1. Sr2Ag3GaSn4 (space group P-4m2): r²SCAN nearest-neighbour Ag–Sn distance 2.71 Å, nearest-neighbour Ga–Sn distance 2.81 Å, nearest-neighbour Sr–Ag distance 3.49 Å
2. Rh4In3Sn (space group I4/mmm): r²SCAN resistivity × MFP, worst axis 18.1 ×10⁻¹⁶ Ω m²
3. PbCl2-type thorium dioxide: r²SCAN me* 1.80 m₀
4. Y3Se2S2 (space group C2/m): r²SCAN+rVV10 mean Bader basin volume V_Bader of Y 15.0 Å³, mean Bader basin volume V_Bader of Se 35.8 Å³, mean Bader basin volume V_Bader of S 29.7 Å³
5. C10H14N2O5 (space group P1): r²SCAN+rVV10 E_above_hull 185 meV per atom, energy of cohesion 4.72 eV/atom, ρ 1.54 g/cm³
6. Ac2TiVO6 (space group P2_1/c): r²SCAN+U shifted to the HSE06 gap computed absorption onset energy minus bandgap 0.30 eV, direct absorption onset at α = 10 μm⁻¹ 1.95 eV, direct absorption coefficient at 589 nm 56 per μm, η_max of an ideal 0.5 μm thick solar cell (direct transitions only) 18.3 %
7. MnPd14Au (space group P4/mmm): r²SCAN modulus of the Mn atomic spin moment with SO coupling 4.24 Bohr magnetons, net spin magnetisation including spin-orbit coupling 8.36 μB per formula unit
8. Y2SnC (space group R-3m): r²SCAN Drude plasma energy ħΩ_p 4.35 eV, rms Fermi velocity ⟨v_F²⟩^(1/2) 7.67 ×10⁵ m/s, ρ0 × λ 23.2 ×10⁻¹⁶ Ω m², lowest Drude plasma frequency 1.44 eV, maximum plasma frequency 5.23 eV, ρλ product along the best axis 16.5 ×10⁻¹⁶ Ω m²
9. C12H22BN (space group P2_1): HSE06 computed smallest direct gap 7.75 eV, computed energy gap including spin-orbit interaction 7.69 eV
10. Rb3Cd2Cl2F5 (space group I4/mmm): r²SCAN atomic volume 20.8 Å^3/atom
11. KAgZrF6 (space group P312): r²SCAN E_above_hull 58 meV per atom, energy of cohesion 4.82 eV/atom, ρ 3.53 g/cm³
12. ZnFeO3 (space group P-1): r²SCAN+U largest sphere-integrated spin magnetic moment 3.29 Bohr magnetons
13. UCr4C4 (space group I4/m): r²SCAN average partial charge on uranium by Bader partitioning 1.80 e, average partial charge on chromium by Bader partitioning 1.14 e, average partial charge on carbon by Bader partitioning -1.59 e
14. CuPd3O8 (space group C2/m): r²SCAN+rVV10 me* 3.10 m₀
15. lanthanum iodide (LaI3) (space group Cmcm): r²SCAN+rVV10 B/G 1.71, speed of sound (longitudinal) 2.56 km s⁻¹, transverse wave speed cT 1.47 km s⁻¹, average sound speed v_avg 1.63 km s⁻¹, Debye characteristic temperature 143 K, amorphous limit of the lattice thermal conductivity 0.27 W m⁻¹ K⁻¹
16. Rb3Zn2CoF9 (space group P-3m1): r²SCAN+U mean Bader basin volume V_Bader of Rb 21.5 Å³, mean Bader basin volume V_Bader of Zn 8.6 Å³, mean Bader basin volume V_Bader of Co 9.1 Å³, mean Bader basin volume V_Bader of F 13.1 Å³
17. SrCuGa3 (space group Cmcm): r²SCAN average partial charge on strontium by Bader partitioning 1.36 e, average partial charge on copper by Bader partitioning -0.55 e, average partial charge on gallium by Bader partitioning -0.27 e
18. Sc2HfZrP4 (space group P2/m): r²SCAN mean Bader basin volume V_Bader of Sc 10.5 Å³, mean Bader basin volume V_Bader of Hf 13.3 Å³, mean Bader basin volume V_Bader of Zr 13.4 Å³, mean Bader basin volume V_Bader of P 24.9 Å³
19. Hf3Ru2 (space group P4/mmm), 99Ru Mössbauer spectrum: r²SCAN average Mössbauer isomer shift (IS) referenced to ruthenium metal -0.09 mm/s
20. SrCaRh2Zn (space group Imm2): r²SCAN atomic volume 21.2 Å^3/atom
21. calcium lanthanum sulfide (CaLa2S4) (space group I-42d): r²SCAN mean Bader basin volume V_Bader of Ca 13.5 Å³, mean Bader basin volume V_Bader of La 20.3 Å³, mean Bader basin volume V_Bader of S 27.7 Å³
22. Ni(NH3)4(NO2)2 (space group C2/m): HSE06 largest magnitude of the magnetisation integrated over one Ni-centred atomic sphere 1.68 Bohr magnetons
23. CsTlZrCl6 (space group P-31c): r²SCAN+rVV10 nearest-neighbour Zr–Cl distance 2.48 Å, nearest-neighbour Tl–Cl distance 3.18 Å, nearest-neighbour Cs–Cl distance 3.39 Å
24. K2HgBr2F2 (space group I4/mmm): r²SCAN+rVV10 heat of formation -1.92 eV/atom